formula  system  method  rise of the AlF (at 154.19 fs) [Å]  rise of the AlF (at 190.15 fs) [Å]  rise of the AlF (at 229.38 fs) [Å]  rise of the AlF (at 275.14 fs) [Å]
initially bare Al(111), then modified (added F: 4.8 per nm²)  recoil ejection of AlF from the surface, kick along the outward normal to the group AlF as a whole with ligands that it shared with its neighbours, which has 8 Al-Al and 1 F-Al bonds to the surface and whose Al lies 4.36 Å below the highest atom, 0.83 nm² cell at 0 K, one trajectory after a recoil of 5.486 eV  r²SCAN molecular dynamics  3.53  4.03  4.51  5.00